Simulation summary

With r2SCAN with HSE06's shift, we obtain for amorphous Si54Zn34P12 oxide (remark: a learned potential made the glass) a calculated optical band gap (Tauc) of 5.25 eV and a refractive index n at λ = 633 nm of 1.561. With r2SCAN with HSE06's shift, we obtain for glassy Hf14.4Ti10.6Al5.1Zr4.1O65.8 (remark: a learned potential made the glass) a calculated optical band gap (Tauc) of 4.33 eV and a refractive index n at λ = 633 nm of 2.158. Calculations on glassy Hf20.7Al8.7Si8.3O44.9N17.4 with r2SCAN with HSE06's shift (remark: a learned potential made the glass) yield a calculated optical band gap (Tauc) of 4.40 eV and a refractive index n at λ = 633 nm of 2.051. Calculations on glassy Al29.4Zr10.9O47.8N12 with r2SCAN with HSE06's shift (remark: a learned potential made the glass) yield a calculated optical band gap (Tauc) of 4.24 eV and a refractive index n at λ = 633 nm of 1.967. Calculations on glassy Hf4Te29.3O66.7 with r2SCAN with HSE06's shift (remark: a learned potential made the glass) yield a calculated optical band gap (Tauc) of 3.57 eV and a refractive index n at λ = 633 nm of 2.175. With r2SCAN with HSE06's shift, we obtain for glassy Ta21.7Zr8O70.3 (remark: a learned potential made the glass) a calculated optical band gap (Tauc) of 4.71 eV and a refractive index n at λ = 633 nm of 2.150. Calculations on amorphous As23Sb19Se58 with r2SCAN with HSE06's shift (remark: a learned potential made the glass; this method failed a lab check: Tauc gap, between like materials) yield a calculated optical band gap (Tauc) of 1.42 eV. With r2SCAN with HSE06's shift, we obtain for glassy Hf38.4O31.4N30.2 (remark: a learned potential made the glass) a calculated optical band gap (Tauc) of 3.26 eV and a refractive index n at λ = 633 nm of 2.487. With r2SCAN with HSE06's shift, we obtain for glassy GeSiSeS (atomic ratio Ge:Si:Se:S = 36:29:28:7) (remark: a learned potential made the glass; this method failed a lab check: Tauc gap, between like materials) a calculated optical band gap (Tauc) of 1.14 eV. With r2SCAN with HSE06's shift, we obtain for glassy GeSbTeSe (atomic ratio Ge:Sb:Te:Se = 13:9:71:7) (remark: a learned potential made the glass; this method failed a lab check: Tauc gap, between like materials) a calculated optical band gap (Tauc) of 0.666 eV. Calculations on glassy Ti21.7Al13.9O64.3 with r2SCAN with HSE06's shift (remark: a learned potential made the glass) yield a calculated optical band gap (Tauc) of 4.11 eV and a refractive index n at λ = 633 nm of 2.187. With r2SCAN with HSE06's shift, we obtain for glassy Hf27.7Ti3Zr2.7O66.7 (remark: a learned potential made the glass) a calculated optical band gap (Tauc) of 4.55 eV and a refractive index n at λ = 633 nm of 2.124. Calculations on glassy InSnTe (atomic ratio In:Sn:Te = 18:14:68) with r2SCAN with HSE06's shift (remark: a learned potential made the glass; this method failed a lab check: Tauc gap, between like materials) yield a calculated optical band gap (Tauc) of 0.566 eV. Calculations on glassy La16.8Al9.6Hf8.8Sc3.1O61.8 with r2SCAN with HSE06's shift (remark: a learned potential made the glass) yield a calculated optical band gap (Tauc) of 5.62 eV and a refractive index n at λ = 633 nm of 1.973. With r2SCAN with HSE06's shift, we obtain for amorphous Si70Ge25P5 oxide (remark: a learned potential made the glass) a calculated optical band gap (Tauc) of 6.06 eV and a refractive index n at λ = 633 nm of 1.508. Calculations on amorphous Hf62Al32Nb6 oxide with r2SCAN with HSE06's shift (remark: a learned potential made the glass) yield a calculated optical band gap (Tauc) of 4.64 eV and a refractive index n at λ = 633 nm of 1.995.